Relaxed structures from a DFT study of Al on Zn's site next to Cu on Zn's site in ZnO (P63mc)

They can include metastable forms and reference structures, such as a clean host or a free molecule. Learned potentials proposed many of the starting structures, and made any amorphous part.

A periodic cell (AlCuO150Zn148), relaxed in DD-r2SCAN (23.1% exact exchange):
300
Lattice="16.1289 0 0 -8.0644 13.968 0 0 0 15.5288" pbc="T T T"
Zn -4.842 10.248 0.003
Zn 1.607 10.242 0
Zn 4.847 10.226 0.007
Zn 8.052 10.245 0.002
Zn -6.476 13.081 -0.001
Cu 0.118 2.128 0.168
O 6.438 13.012 1.787
O 3.239 1.859 1.97
O 6.458 1.862 1.965
O 9.674 1.862 1.966
O 12.894 1.85 1.965
O -1.614 4.657 1.965
O 1.615 4.662 1.963
O 4.841 4.657 1.965
O 8.067 4.657 1.967
O 11.292 4.654 1.963
O 6.453 7.45 1.968
O -3.229 7.451 1.969
O 0 7.453 1.962
O 3.23 7.456 1.966
O 9.674 7.454 1.965
O -4.842 10.236 1.972
O -1.614 10.243 1.966
O 1.616 10.245 1.969
O 4.843 10.242 1.969
O 8.055 10.248 1.965
O -6.46 13.016 1.965
O -3.229 13.032 1.961
O 0.004 13.034 1.963
O 3.235 13.033 1.959
O 0.001 1.816 2.127
Zn 1.637 0.917 2.587
Zn 4.846 0.929 2.578
Zn 8.064 0.929 2.584
Zn 11.28 0.933 2.584
Zn 14.502 0.923 2.565
Zn 0.002 3.709 2.567
Zn 3.222 3.722 2.574
Zn 6.452 3.724 2.58
Zn 9.679 3.725 2.583
Zn 12.908 3.72 2.575
Zn -1.612 6.516 2.577
Zn 1.612 6.518 2.576
Zn 4.837 6.515 2.584
Zn 8.066 6.516 2.587
Zn 11.289 6.516 2.58
Zn -3.225 9.31 2.587
Zn -0.002 9.311 2.582
Zn 3.222 9.31 2.591
Zn 6.452 9.301 2.596
Zn 9.674 9.312 2.588
Zn -4.837 12.1 2.582
Zn -1.614 12.107 2.579
Zn 1.613 12.106 2.585
Zn 4.828 12.095 2.582
Zn 8.064 12.105 2.578
O 14.495 0.899 4.54
O 3.229 3.724 4.549
O 12.901 3.719 4.549
O 1.615 6.523 4.55
O 4.847 12.106 4.536
O 8.047 12.107 4.534
O 1.629 0.914 4.571
O 4.846 0.927 4.552
O 8.067 0.928 4.556
O 11.285 0.925 4.552
O -0.002 3.731 4.556
O 6.454 3.724 4.553
O 9.677 3.722 4.555
O -1.615 6.521 4.55
O 4.841 6.522 4.555
O 8.064 6.52 4.558
O 11.286 6.518 4.553
O -3.227 9.313 4.557
O 0.001 9.315 4.554
O 3.228 9.317 4.559
O 6.45 9.313 4.561
O 9.671 9.315 4.558
O -4.841 12.099 4.554
O -1.612 12.106 4.552
O 1.618 12.106 4.555
Zn -0.004 1.852 5.119
Zn 3.232 1.861 5.166
Zn 6.453 1.861 5.17
Zn 9.677 1.861 5.176
Zn 12.901 1.858 5.164
Zn -1.614 4.655 5.162
Zn 1.612 4.655 5.159
Zn 4.839 4.655 5.165
Zn 8.065 4.655 5.172
Zn 11.292 4.655 5.168
Zn -3.227 7.448 5.168
Zn -0.001 7.449 5.164
Zn 3.226 7.45 5.171
Zn 6.452 7.448 5.18
Zn 9.677 7.45 5.176
Zn -4.839 10.24 5.177
Zn -1.613 10.244 5.172
Zn 1.611 10.244 5.177
Zn 4.838 10.244 5.18
Zn 8.062 10.245 5.178
Zn -6.455 13.026 5.172
Zn -3.228 13.035 5.17
Zn 0 13.035 5.174
Zn 3.229 13.036 5.176
Zn 6.448 13.031 5.2
O -0.005 1.856 7.108
O 3.228 1.861 7.139
O 6.453 1.861 7.142
O 9.68 1.859 7.148
O 12.899 1.858 7.135
O -1.618 4.657 7.136
O 1.615 4.659 7.133
O 4.842 4.659 7.137
O 8.065 4.657 7.143
O 11.288 4.657 7.139
O -3.229 7.452 7.14
O -0.001 7.454 7.135
O 3.228 7.454 7.142
O 9.676 7.452 7.147
O -4.842 10.243 7.148
O -1.614 10.245 7.144
O 1.614 10.246 7.149
O 4.839 10.247 7.149
O 8.061 10.245 7.147
O -6.458 13.027 7.142
O -3.228 13.034 7.142
O 0.001 13.035 7.146
O 3.229 13.034 7.145
O 6.452 7.454 7.151
O 6.449 13.028 7.158
Zn 1.607 0.932 7.737
Zn 14.518 0.937 7.748
Zn 0 3.717 7.731
Zn 3.227 3.725 7.746
Zn -1.613 6.519 7.748
Zn 1.611 6.519 7.749
Zn 4.838 0.93 7.758
Zn 8.064 0.931 7.763
Zn 11.293 0.93 7.769
Zn 6.451 3.724 7.758
Zn 9.678 3.724 7.76
Zn 12.901 3.721 7.752
Zn 4.837 6.517 7.76
Zn 8.065 6.517 7.762
Zn 11.291 6.518 7.759
Zn -3.227 9.312 7.761
Zn -0.002 9.312 7.76
Zn 3.225 9.312 7.767
Zn 6.451 9.314 7.773
Zn 9.675 9.313 7.768
Zn -4.84 12.107 7.765
Zn -1.615 12.107 7.763
Zn 1.614 12.108 7.768
Zn 4.834 12.104 7.781
Zn 8.066 12.103 7.777
O 1.609 0.929 9.711
O 4.838 0.93 9.728
O 8.064 0.932 9.734
O 11.294 0.929 9.742
O 14.512 0.931 9.716
O -0.001 3.723 9.705
O 3.23 3.725 9.714
O 6.452 3.725 9.729
O 9.678 3.725 9.731
O 12.898 3.718 9.722
O -1.614 6.526 9.718
O 1.612 6.526 9.719
O 4.838 6.52 9.731
O 8.065 6.519 9.734
O 11.289 6.519 9.731
O -3.229 9.315 9.732
O -0.001 9.315 9.732
O 3.229 9.316 9.74
O 6.451 9.317 9.748
O 9.672 9.315 9.742
O -4.843 12.11 9.736
O -1.615 12.108 9.735
O 1.616 12.11 9.742
O 8.063 12.106 9.746
O 4.835 12.106 9.75
Zn -0.002 1.863 10.332
Zn 3.219 1.863 10.337
Zn 6.447 1.863 10.349
Zn 9.678 1.863 10.349
Zn -1.614 4.658 10.32
Zn 1.613 4.657 10.32
Zn 4.836 4.653 10.345
Zn 8.064 4.654 10.347
Zn 11.293 4.655 10.347
Zn -0.002 7.448 10.346
Zn 3.222 7.447 10.348
Zn 6.45 7.446 10.348
Zn -3.224 7.45 10.347
Zn -1.615 10.245 10.35
Zn 6.452 13.048 10.348
Zn 12.912 1.863 10.36
Zn 9.679 7.449 10.35
Zn -4.839 10.248 10.351
Zn 1.61 10.243 10.35
Zn 4.837 10.245 10.365
Zn 8.065 10.247 10.366
Zn -6.453 13.048 10.357
Zn -3.229 13.041 10.353
Zn -0.004 13.039 10.352
Zn 3.225 13.04 10.369
O -0.014 1.86 12.295
O 3.218 1.866 12.301
O 6.448 1.861 12.32
O 9.681 1.86 12.321
O 12.921 1.858 12.332
O -1.627 4.667 12.283
O 1.624 4.664 12.283
O 4.841 4.657 12.315
O 8.065 4.655 12.319
O 11.291 4.656 12.319
O -3.228 7.455 12.317
O -0.001 7.45 12.317
O 3.226 7.454 12.32
O 6.451 7.451 12.32
O 9.676 7.454 12.324
O -1.615 10.247 12.321
O 1.61 10.245 12.323
O -4.841 10.251 12.323
O 4.838 10.257 12.347
O 8.062 10.258 12.348
O -6.469 13.038 12.331
O -3.234 13.04 12.326
O 0 13.037 12.325
O 6.451 13.041 12.319
O 3.237 13.034 12.351
Zn 4.822 0.941 12.941
Zn 8.062 0.935 12.937
Zn 11.3 0.944 12.944
Zn -0.001 3.729 12.891
Zn 3.219 3.725 12.928
Zn 6.449 3.724 12.936
Zn 9.679 3.725 12.935
Zn 12.913 3.729 12.93
Zn -1.614 6.513 12.936
Zn 1.61 6.509 12.936
Zn 4.835 6.515 12.935
Zn 8.065 6.515 12.935
Zn 11.293 6.518 12.935
Zn -3.228 9.315 12.936
Zn -0.005 9.309 12.936
Zn 3.218 9.31 12.936
Zn 6.45 9.305 12.937
Zn 9.683 9.314 12.937
Zn -4.849 12.116 12.943
Zn -1.62 12.11 12.939
Zn 1.608 12.105 12.939
Zn 4.853 12.117 12.937
Zn 8.057 12.122 12.931
Zn 14.542 0.94 12.983
Zn 1.595 0.955 12.963
O -0.007 3.867 14.809
O 14.398 0.693 14.926
O 1.651 0.904 14.886
O 4.84 0.936 14.909
O 8.067 0.93 14.908
O 11.29 0.933 14.913
O 3.236 3.735 14.897
O 6.458 3.728 14.907
O 9.679 3.726 14.906
O 12.905 3.705 14.903
O -1.629 6.537 14.904
O 1.626 6.542 14.904
O 4.843 6.526 14.906
O 8.067 6.522 14.906
O 11.284 6.521 14.908
O -3.235 9.32 14.908
O -0.001 9.318 14.908
O 3.237 9.336 14.91
O 6.453 9.314 14.91
O 9.657 9.335 14.912
O -4.878 12.102 14.915
O -1.62 12.111 14.912
O 1.64 12.109 14.914
O 4.973 12.15 14.973
O 7.901 12.178 14.967
Zn 3.196 1.867 15.519
Zn 6.448 1.862 15.521
Zn 9.677 1.865 15.523
Zn 12.939 1.851 15.522
Zn -1.612 4.656 15.518
Zn 1.612 4.655 15.513
Zn 4.84 4.657 15.521
Zn 8.068 4.657 15.524
Zn 11.298 4.651 15.519
Zn -0.003 7.442 15.515
Zn 6.455 7.443 15.526
Zn -3.233 7.457 15.526
Zn 3.231 7.458 15.523
Zn 9.676 7.457 15.523
Zn -1.618 10.245 15.524
Zn -3.249 13.043 15.515
Zn 0.002 13.036 15.52
Al 6.434 13.032 15.524
Zn 3.236 13.054 15.522

A periodic cell (AlCuO150Zn148, charge +1, net moment 1 μB), relaxed in r2SCAN:
300
Lattice="16.1778 0 0 -8.0889 14.0103 0 0 0 15.6339" pbc="T T T"
Zn 0 1.87 -0.001
Zn 12.941 1.866 0.001
Zn 11.321 4.667 0.003
Zn 9.713 7.471 0.002
Zn -4.846 10.267 0.003
Zn -1.609 10.253 0.02
Zn 1.637 10.276 0.017
Zn 4.863 10.277 0.001
Zn 8.094 10.275 0
Zn 0.001 13.073 0.002
Zn 6.474 13.076 0
Cu 0.178 7.509 0.109
O -0.003 1.883 1.974
O 3.227 1.882 1.97
O 6.467 1.871 1.971
O 9.705 1.87 1.974
O 12.943 1.876 1.976
O -1.623 4.695 1.959
O 1.601 4.702 1.96
O 4.843 4.676 1.969
O 8.086 4.672 1.972
O 11.323 4.673 1.977
O -3.239 7.47 1.96
O -0.053 7.508 2.01
O 3.214 7.475 1.964
O 6.463 7.473 1.971
O 9.703 7.474 1.977
O -4.852 10.273 1.978
O -1.625 10.279 1.987
O 1.612 10.277 1.988
O 4.85 10.275 1.977
O 8.089 10.276 1.976
O -6.471 13.082 1.972
O -3.239 13.081 1.973
O -0.003 13.077 1.978
O 3.234 13.08 1.973
O 6.471 13.081 1.977
Zn 1.614 0.939 2.6
Zn 4.846 0.942 2.597
Zn 8.085 0.938 2.602
Zn 11.324 0.938 2.604
Zn 14.56 0.938 2.605
Zn -0.007 3.749 2.602
Zn 6.464 3.74 2.597
Zn 9.702 3.738 2.605
Zn 12.941 3.741 2.605
Zn 3.221 3.75 2.596
Zn -1.648 6.542 2.64
Zn 4.842 6.544 2.599
Zn 8.082 6.54 2.602
Zn 11.316 6.54 2.607
Zn 1.602 6.559 2.621
Zn -3.241 9.338 2.613
Zn 3.236 9.343 2.61
Zn 6.471 9.342 2.602
Zn 9.705 9.342 2.608
Zn -0.008 9.38 2.648
Zn -4.856 12.145 2.604
Zn 4.853 12.146 2.604
Zn 8.09 12.146 2.602
Zn -1.625 12.154 2.612
Zn 1.618 12.153 2.612
O 1.613 0.939 4.578
O 4.848 0.939 4.576
O 8.086 0.936 4.581
O 11.324 0.938 4.582
O 14.558 0.94 4.583
O -0.006 3.745 4.579
O 3.222 3.746 4.575
O 6.465 3.74 4.576
O 9.706 3.739 4.583
O 12.942 3.742 4.582
O -1.626 6.542 4.608
O 1.603 6.549 4.588
O 4.842 6.544 4.577
O 8.085 6.54 4.58
O 11.324 6.541 4.584
O -3.237 9.339 4.589
O 3.23 9.342 4.587
O 6.469 9.342 4.58
O 9.707 9.341 4.586
O -0.006 9.351 4.614
O -4.855 12.143 4.583
O -1.622 12.144 4.59
O 1.616 12.146 4.588
O 4.851 12.145 4.582
O 8.088 12.145 4.58
Zn -0.002 1.873 5.208
Zn 3.232 1.875 5.201
Zn 6.467 1.871 5.204
Zn 9.703 1.869 5.208
Zn 12.939 1.871 5.211
Zn -1.623 4.667 5.224
Zn 1.61 4.676 5.217
Zn 4.848 4.673 5.2
Zn 8.084 4.671 5.205
Zn 11.322 4.672 5.215
Zn -3.249 7.478 5.231
Zn -0.009 7.482 5.233
Zn 3.231 7.476 5.218
Zn 6.466 7.474 5.204
Zn 9.701 7.473 5.212
Zn -4.856 10.278 5.216
Zn -1.63 10.283 5.232
Zn 1.621 10.284 5.226
Zn 4.853 10.278 5.207
Zn 8.087 10.277 5.206
Zn -6.473 13.08 5.207
Zn -3.241 13.084 5.21
Zn -0.003 13.081 5.214
Zn 3.235 13.081 5.212
Zn 6.47 13.079 5.206
O -0.001 1.872 7.189
O 3.233 1.869 7.182
O 6.469 1.868 7.184
O 9.705 1.868 7.188
O 12.94 1.872 7.192
O -1.621 4.668 7.203
O 1.612 4.674 7.199
O 4.851 4.671 7.18
O 8.086 4.671 7.185
O 11.325 4.673 7.198
O -3.242 7.476 7.21
O -0.003 7.475 7.212
O 3.229 7.472 7.197
O 6.469 7.473 7.184
O 9.707 7.471 7.193
O -4.851 10.273 7.197
O -1.623 10.273 7.212
O 1.614 10.275 7.205
O 4.852 10.275 7.187
O 8.088 10.275 7.186
O -6.471 13.077 7.187
O -3.237 13.077 7.19
O -0.002 13.076 7.194
O 3.233 13.077 7.192
O 6.47 13.077 7.185
Zn 1.618 0.934 7.81
Zn 4.852 0.936 7.811
Zn 8.085 0.936 7.813
Zn 11.321 0.934 7.814
Zn 14.559 0.932 7.809
Zn -0.003 3.733 7.821
Zn 3.238 3.734 7.805
Zn 6.469 3.736 7.808
Zn 9.701 3.735 7.81
Zn 12.937 3.733 7.825
Zn -1.624 6.537 7.812
Zn 1.617 6.54 7.828
Zn 4.855 6.537 7.809
Zn 8.085 6.538 7.811
Zn 11.317 6.538 7.827
Zn -3.241 9.343 7.837
Zn -0.001 9.346 7.831
Zn 3.238 9.345 7.817
Zn 6.471 9.341 7.81
Zn 9.703 9.342 7.812
Zn -4.855 12.145 7.815
Zn -1.621 12.149 7.821
Zn 1.617 12.147 7.823
Zn 4.853 12.143 7.812
Zn 8.088 12.143 7.81
O 1.617 0.934 9.792
O 4.854 0.93 9.792
O 8.088 0.931 9.793
O 11.324 0.933 9.796
O 14.558 0.932 9.791
O -0.013 3.737 9.811
O 3.239 3.732 9.786
O 6.471 3.734 9.789
O 9.706 3.734 9.791
O 12.948 3.738 9.816
O -1.622 6.533 9.802
O 1.608 6.54 9.82
O 4.855 6.536 9.79
O 8.092 6.537 9.793
O 11.333 6.541 9.818
O -3.232 9.328 9.828
O 0 9.327 9.823
O 3.235 9.344 9.798
O 6.471 9.339 9.791
O 9.707 9.339 9.794
O -4.852 12.139 9.798
O -1.617 12.136 9.804
O 1.616 12.136 9.805
O 4.853 12.142 9.793
O 8.09 12.142 9.791
Zn -0.002 1.856 10.415
Zn 3.238 1.863 10.416
Zn 6.471 1.867 10.418
Zn 9.703 1.865 10.418
Zn 12.942 1.858 10.417
Zn -1.62 4.67 10.412
Zn 1.626 4.655 10.402
Zn 4.857 4.667 10.414
Zn 8.086 4.668 10.416
Zn 11.315 4.663 10.418
Zn -3.233 7.466 10.418
Zn -0.01 7.466 10.406
Zn 3.247 7.477 10.406
Zn 6.473 7.472 10.416
Zn 9.7 7.475 10.418
Zn -4.86 10.276 10.421
Zn -1.614 10.279 10.434
Zn 1.622 10.273 10.43
Zn 4.858 10.276 10.417
Zn 8.087 10.275 10.416
Zn -6.471 13.075 10.417
Zn -3.236 13.077 10.423
Zn 0 13.078 10.424
Zn 3.236 13.074 10.421
Zn 6.472 13.072 10.416
O -0.014 1.888 12.398
O 3.233 1.864 12.396
O 6.472 1.865 12.398
O 9.712 1.867 12.397
O 12.956 1.891 12.4
O 1.607 4.66 12.382
O 4.85 4.671 12.393
O 8.094 4.672 12.395
O 11.336 4.674 12.399
O -1.617 4.834 12.449
O -0.154 7.375 12.448
O 3.214 7.473 12.388
O 6.475 7.471 12.396
O 9.74 7.469 12.401
O -4.832 10.245 12.404
O -1.602 10.246 12.419
O 1.594 10.235 12.417
O 4.853 10.272 12.398
O 8.095 10.271 12.396
O -6.467 13.073 12.398
O -3.231 13.062 12.403
O 0.002 13.066 12.404
O 3.233 13.071 12.402
O 6.472 13.077 12.397
O -3.084 7.382 12.456
Zn 1.612 0.934 13.021
Zn 4.854 0.927 13.023
Zn 8.091 0.93 13.024
Zn 11.33 0.934 13.023
Zn 14.559 0.926 13.032
Zn 0.004 3.736 13.028
Zn 3.239 3.731 13.018
Zn 6.473 3.736 13.02
Zn 9.706 3.733 13.024
Zn 12.936 3.739 13.037
Al -1.619 6.527 13.047
Zn 1.616 6.521 12.977
Zn 4.851 6.54 13.016
Zn 8.098 6.54 13.022
Zn 11.33 6.527 13.039
Zn -3.225 9.334 13.038
Zn 3.245 9.34 13.03
Zn 6.475 9.34 13.025
Zn 9.705 9.34 13.033
Zn -4.852 12.131 13.025
Zn -1.613 12.133 13.031
Zn 1.617 12.128 13.025
Zn 4.856 12.141 13.028
Zn 8.09 12.14 13.026
Zn -0.004 9.307 13.057
O -1.643 6.509 14.821
O 1.63 6.543 14.934
O 1.615 0.938 14.998
O 4.853 0.927 15.002
O 8.089 0.927 15.002
O 11.326 0.934 15
O 14.561 0.937 15.005
O -0.007 3.747 14.995
O 3.227 3.743 14.997
O 6.47 3.735 14.999
O 9.709 3.736 15
O 12.948 3.74 15.002
O 4.857 6.538 14.994
O 8.097 6.539 14.999
O 11.339 6.539 15.004
O -3.222 9.322 15.005
O 0.02 9.281 15.04
O 3.241 9.34 15.005
O 6.476 9.34 15.002
O 9.714 9.338 15.006
O -4.848 12.133 15.001
O -1.608 12.112 15.01
O 1.615 12.128 15.004
O 4.855 12.143 15.004
O 8.092 12.143 15.003
Zn 3.237 1.868 15.626
Zn 6.471 1.866 15.628
Zn 9.705 1.866 15.631
Zn -1.618 4.685 15.628
Zn 1.616 4.675 15.62
Zn 4.855 4.67 15.626
Zn 8.088 4.669 15.629
Zn -3.206 7.456 15.63
Zn 3.249 7.473 15.621
Zn 6.478 7.471 15.627
Zn -6.465 13.076 15.628
Zn -3.229 13.067 15.63
Zn 3.235 13.076 15.63

A periodic cell (AlCuO150Zn148), relaxed in r2SCAN:
300
Lattice="16.1778 0 0 -8.0889 14.0103 0 0 0 15.6339" pbc="T T T"
Zn 3.226 1.879 0
Zn -4.856 10.287 0.002
Zn 1.611 10.274 0.002
Zn 4.861 10.266 0.006
Zn 8.079 10.28 0.003
Zn -6.496 13.13 0.005
Al 6.46 13.085 0.001
Cu 0.11 2.081 0.154
O 6.461 13.056 1.8
O 3.242 1.863 1.98
O 6.474 1.867 1.972
O 9.705 1.867 1.973
O 12.941 1.853 1.975
O -1.606 4.651 1.964
O 1.611 4.658 1.962
O 4.853 4.67 1.972
O 8.092 4.671 1.973
O 11.331 4.665 1.97
O -3.232 7.465 1.973
O 0 7.467 1.97
O 3.235 7.472 1.971
O 6.472 7.473 1.973
O 9.706 7.476 1.971
O -4.855 10.268 1.977
O -1.618 10.271 1.975
O 1.619 10.273 1.977
O 4.857 10.274 1.975
O 8.081 10.28 1.973
O -6.48 13.061 1.975
O -3.24 13.072 1.972
O 0.004 13.073 1.971
O 3.245 13.073 1.969
O 0.004 1.804 2.065
Zn 1.653 0.912 2.632
Zn 4.862 0.93 2.603
Zn 8.088 0.932 2.603
Zn 11.314 0.935 2.606
Zn 14.541 0.914 2.601
Zn 0.006 3.715 2.61
Zn 3.236 3.734 2.598
Zn 6.472 3.735 2.599
Zn 9.708 3.736 2.601
Zn 12.946 3.73 2.597
Zn -1.615 6.524 2.595
Zn 1.617 6.529 2.594
Zn 4.853 6.536 2.602
Zn 8.091 6.537 2.603
Zn 11.324 6.535 2.598
Zn -3.234 9.333 2.603
Zn -0.002 9.335 2.602
Zn 3.232 9.334 2.608
Zn 6.471 9.33 2.613
Zn 9.705 9.339 2.607
Zn -4.851 12.134 2.605
Zn -1.618 12.141 2.601
Zn 1.616 12.14 2.605
Zn 4.841 12.13 2.605
Zn 8.09 12.138 2.604
O 1.627 0.92 4.605
O 4.856 0.93 4.581
O 8.091 0.931 4.58
O 11.323 0.927 4.58
O 14.55 0.906 4.569
O -0.001 3.724 4.583
O 3.235 3.733 4.577
O 6.472 3.735 4.578
O 9.708 3.733 4.579
O 12.944 3.728 4.575
O -1.618 6.53 4.573
O 1.619 6.533 4.573
O 4.854 6.54 4.579
O 8.089 6.54 4.581
O 11.322 6.536 4.576
O -3.236 9.337 4.581
O 0.001 9.338 4.579
O 3.238 9.342 4.583
O 6.47 9.343 4.585
O 9.701 9.344 4.583
O -4.857 12.137 4.582
O -1.618 12.141 4.579
O 1.623 12.141 4.581
O 4.864 12.144 4.564
O 8.073 12.146 4.564
Zn -0.004 1.851 5.199
Zn 3.244 1.867 5.215
Zn 6.473 1.867 5.208
Zn 9.706 1.866 5.212
Zn 12.94 1.862 5.207
Zn -1.618 4.665 5.208
Zn 1.618 4.665 5.207
Zn 4.854 4.669 5.203
Zn 8.09 4.669 5.206
Zn 11.327 4.668 5.204
Zn -3.234 7.467 5.203
Zn 0 7.468 5.2
Zn 3.234 7.47 5.206
Zn 6.471 7.471 5.214
Zn 9.708 7.472 5.21
Zn -4.852 10.27 5.214
Zn -1.618 10.273 5.208
Zn 1.616 10.272 5.213
Zn 4.852 10.274 5.216
Zn 8.087 10.275 5.217
Zn -6.474 13.062 5.22
Zn -3.237 13.073 5.211
Zn 0 13.074 5.21
Zn 3.238 13.074 5.214
Zn 6.468 13.067 5.243
O -0.005 1.861 7.179
O 3.235 1.866 7.191
O 6.471 1.867 7.186
O 9.71 1.865 7.19
O 12.941 1.863 7.182
O -1.62 4.667 7.185
O 1.617 4.669 7.184
O 4.854 4.671 7.182
O 8.09 4.671 7.184
O 11.325 4.669 7.183
O -3.237 7.472 7.181
O -0.001 7.473 7.178
O 3.236 7.475 7.184
O 6.471 7.477 7.192
O 9.706 7.475 7.188
O -4.857 10.276 7.192
O -1.619 10.275 7.186
O 1.619 10.276 7.191
O 4.854 10.278 7.192
O 8.086 10.279 7.193
O -6.478 13.069 7.194
O -3.239 13.074 7.19
O 0.001 13.075 7.189
O 3.24 13.074 7.19
O 6.47 13.07 7.207
Zn 1.616 0.932 7.813
Zn 4.854 0.933 7.818
Zn 8.088 0.934 7.815
Zn 11.326 0.932 7.824
Zn 14.557 0.936 7.82
Zn 0 3.73 7.806
Zn 3.238 3.736 7.81
Zn 6.471 3.736 7.811
Zn 9.707 3.736 7.812
Zn 12.939 3.732 7.811
Zn -1.619 6.539 7.805
Zn 1.616 6.539 7.806
Zn 4.852 6.538 7.812
Zn 8.089 6.538 7.813
Zn 11.325 6.537 7.811
Zn -3.236 9.339 7.813
Zn -0.002 9.339 7.811
Zn 3.236 9.34 7.819
Zn 6.47 9.342 7.826
Zn 9.705 9.341 7.821
Zn -4.855 12.143 7.825
Zn -1.619 12.142 7.815
Zn 1.618 12.143 7.82
Zn 4.848 12.14 7.837
Zn 8.091 12.14 7.841
O 1.614 0.933 9.793
O 4.85 0.935 9.796
O 8.088 0.935 9.794
O 11.328 0.933 9.805
O 14.555 0.935 9.794
O -0.001 3.735 9.787
O 3.239 3.735 9.787
O 6.471 3.737 9.789
O 9.706 3.737 9.791
O 12.937 3.73 9.79
O -1.62 6.545 9.783
O 1.617 6.545 9.784
O 4.852 6.54 9.791
O 8.089 6.54 9.793
O 11.324 6.539 9.791
O -3.24 9.344 9.792
O -0.002 9.344 9.791
O 3.239 9.345 9.799
O 6.471 9.347 9.808
O 9.701 9.345 9.802
O -4.861 12.149 9.805
O -1.621 12.145 9.794
O 1.62 12.147 9.801
O 4.852 12.145 9.814
O 8.089 12.147 9.818
Zn -0.004 1.867 10.416
Zn 3.231 1.87 10.421
Zn 6.469 1.87 10.419
Zn 9.705 1.87 10.418
Zn 12.945 1.869 10.437
Zn -1.624 4.675 10.398
Zn 1.621 4.675 10.399
Zn 4.854 4.67 10.416
Zn 8.088 4.67 10.417
Zn 11.323 4.671 10.417
Zn -3.237 7.475 10.417
Zn -0.002 7.474 10.415
Zn 3.234 7.472 10.417
Zn 6.471 7.47 10.417
Zn 9.707 7.472 10.419
Zn -4.854 10.279 10.423
Zn -1.62 10.276 10.418
Zn 1.615 10.275 10.418
Zn 4.851 10.276 10.436
Zn 8.089 10.278 10.438
Zn -6.472 13.087 10.445
Zn -3.237 13.08 10.424
Zn -0.004 13.079 10.421
Zn 3.233 13.079 10.438
Zn 6.469 13.086 10.43
O -0.018 1.866 12.394
O 3.222 1.87 12.4
O 6.466 1.869 12.399
O 9.707 1.868 12.398
O 12.957 1.863 12.42
O -1.632 4.683 12.374
O 1.627 4.68 12.375
O 4.855 4.673 12.395
O 8.089 4.672 12.396
O 11.324 4.672 12.398
O -3.239 7.48 12.396
O -0.002 7.475 12.394
O 3.237 7.479 12.398
O 6.472 7.476 12.397
O 9.706 7.479 12.401
O -4.857 10.285 12.404
O -1.621 10.279 12.398
O 1.615 10.277 12.399
O 4.853 10.29 12.426
O 8.088 10.293 12.428
O -6.487 13.091 12.434
O -3.242 13.081 12.405
O -0.001 13.078 12.402
O 3.244 13.074 12.428
O 6.469 13.086 12.413
Zn 4.844 0.942 13.027
Zn 8.085 0.938 13.024
Zn 11.325 0.946 13.029
Zn -0.004 3.749 12.966
Zn 3.235 3.741 13.018
Zn 6.471 3.738 13.024
Zn 9.705 3.738 13.023
Zn 12.944 3.742 13.018
Zn -1.621 6.543 13.018
Zn 1.617 6.54 13.018
Zn 4.853 6.538 13.022
Zn 8.089 6.538 13.023
Zn 11.325 6.54 13.022
Zn -3.238 9.346 13.024
Zn -0.005 9.342 13.022
Zn 3.228 9.341 13.023
Zn 6.471 9.335 13.024
Zn 9.712 9.342 13.025
Zn -1.623 12.147 13.026
Zn 1.61 12.142 13.025
Zn -4.858 12.152 13.032
Zn 4.861 12.153 13.026
Zn 8.081 12.157 13.025
Zn 14.575 0.944 13.075
Zn 1.598 0.964 13.059
O -0.002 3.793 14.921
O 4.845 0.937 15.006
O 8.089 0.932 15.002
O 11.326 0.935 15.008
O 1.589 0.968 15.027
O 3.241 3.745 14.997
O 6.475 3.739 15.003
O 9.71 3.738 15.001
O 12.951 3.713 15.001
O -1.623 6.541 14.999
O 4.855 6.548 15.001
O 8.092 6.545 15.001
O 11.322 6.54 15.003
O 1.624 6.554 14.998
O -3.245 9.349 15.004
O -0.002 9.345 15.002
O 3.247 9.367 15.006
O 6.473 9.351 15.005
O 9.689 9.369 15.008
O -1.625 12.147 15.007
O 1.643 12.145 15.008
O -4.902 12.159 15.014
O 14.497 0.739 15.055
O 4.994 12.208 15.07
O 7.933 12.23 15.069
Zn 6.468 1.868 15.627
Zn 9.703 1.871 15.629
Zn 12.961 1.855 15.631
Zn -1.618 4.671 15.618
Zn 1.62 4.679 15.613
Zn 4.857 4.676 15.627
Zn 8.093 4.674 15.629
Zn 11.332 4.667 15.625
Zn -3.238 7.478 15.63
Zn -0.003 7.473 15.626
Zn 3.239 7.484 15.627
Zn 6.475 7.472 15.63
Zn 9.708 7.483 15.628
Zn -1.623 10.277 15.632
Zn -3.253 13.079 15.628
Zn 0.002 13.075 15.627
Zn 3.239 13.091 15.632
